r2SCAN meta-GGA run on Pt-Zn-Al compound Pt2ZnAl in P4/mmm finished: states at the Fermi level per eV per atom of its element (Pt 5d) = 0.18, states at the Fermi level per eV per atom of its element (Zn 3d) = 0.006, states at the Fermi level per eV per atom of its element (Al 3p) = 0.22